First-principles data

formula, space group, system, functional, result
Ba2AuO2F, R-3m, -, r2SCAN, calculated density 6.507 g/cm³; nearest-neighbor distance averaged over all atoms 2.342 Å; a-axis lattice constant 4.291 Å; unit-cell parameter c 25.10 Å; mean Au-site bond distance (CN = 2) 2.006 Å
AlAuS2, No. 194, -, WC, CBM effective mass 0.30 m_e
Zr4PbGe, Imma, -, HISS, mean atomic volume 21.8 Å³/atom
MgCs2H4, No. 139, +1.6% [100] uniaxial strain, LDA, energy relative to the unstrained structure 0.464 meV per atom; longitudinal stress in uniaxial tension (+) or compression (−) 0.603 GPa